Computed values

Calculations on C15H11ClN4 [P-1] with r2SCAN+rVV10 yield a field gradient Vzz (Cl) of 34.7 ×10²¹ V/m², a field gradient's asymmetry (Cl) of 0.14, a quadrupole coupling size (Cl) of 68.6 MHz and a highest NQR line (Cl) of 34.4 MHz.

Calculations on SrCaCdBiAs [Cmc21] with r2SCAN+rVV10 yield a field gradient Vzz (Sr) of 1.17 ×10²¹ V/m², a field gradient's asymmetry (Sr) of 0.68, a quadrupole coupling size (Sr) of 8.59 MHz, a highest NQR line (Sr) of 1.38 MHz, a field gradient Vzz (Ca) of 1.38 ×10²¹ V/m² and a field gradient's asymmetry (Ca) of 0.48.

With r2SCAN+U, we obtain for spodiosite-type Ca2CrO4Cl a field gradient Vzz (Cr) of -4.65 ×10²¹ V/m², a field gradient's asymmetry (Cr) of 0.54, a quadrupole coupling size (Cr) of 16.9 MHz, a highest NQR line (Cr) of 8.84 MHz, a field gradient Vzz (Cl) of -4.02 ×10²¹ V/m² and a field gradient's asymmetry (Cl) of 0.39.

Calculations on monoclinic C2H8CdN4O8Re2S2 [No. 14] with r2SCAN+rVV10 yield a field gradient Vzz (C) of 4.00 ×10²¹ V/m², a field gradient's asymmetry (C) of 0.01, a field gradient Vzz (S) of 21.5 ×10²¹ V/m², a field gradient's asymmetry (S) of 0.86, a quadrupole coupling size (S) of 36.2 MHz and a highest NQR line (S) of 20.2 MHz.